DFT results

- ordered LiIn₀.₅Ga₀.₅Te₂ (I-4): r²SCAN+rVV10 shifted to the HSE06 gap refractive index at long wavelengths 2.58, electronic permittivity 6.67, refractive index at 589 nm 2.88, birefringence at long wavelengths 0.018, birefringence at 589 nm 0.050, onset of direct absorption at 1 per μm 2.57 eV
- CoHfTe2 (Cmce): r²SCAN+rVV10 states at the Fermi level 0.22 per eV per atom
- FrCuAm₂S₄ (Cmcm): r²SCAN+rVV10 states at the Fermi level per eV per atom of its element (Cu 3d) 0.32, states at the Fermi level per eV per atom of its element (Am 6d) 0.083, states at the Fermi level per eV per atom of its element (Am 5f) 1.61, states at the Fermi level per eV per atom of its element (S 3p) 0.29
- Ra₂Ca₂Sb₂O (I4/mmm): r²SCAN+rVV10 electron mass (in the ab plane) 0.17 m_e, electron mass (along c) 1.1 m_e